Calculated properties

the gas-phase ligand-exchange reaction SiH$_{2}$I$_{2}$ + SnCl$_{4}$ → SiHClI$_{2}$ + SnHCl$_{3}$ was studied in CCSD(T)//ωB97X-D3(BJ) (remark: not checked against measurements; its basis overbinds saddles with such heavy atoms, so the barrier is probably too low), where its enthalpy barrier at 298 K with respect to the free reactants on the singlet potential energy surface equals 123.5 kJ mol⁻¹.
Within LAK on r²SCAN geometries, an H atom (of a hydroxyl; nearest O at 0.975 and 1.92 Å; its O has In at 2.10 Å (which has 6 O), In at 2.26 Å (6 O), In at 2.32 Å (5 O); H at 2.17 Å) at two interstitial H from a split H2 (charge 0; as one H on metal and a hydroxyl; the metals nearest to either H are In at 1.9 Å, In at 2.0 Å, In at 2.5 Å, In at 2.6 Å and In at 2.7 Å) in amorphous 10:1:1 indium-gallium-zinc oxide (remark: such values missed their lab check, which had only other elements; a learned potential made the glass) is found to have a ²H C_Q of 0.262 MHz and an electric field gradient asymmetry parameter of 0.04.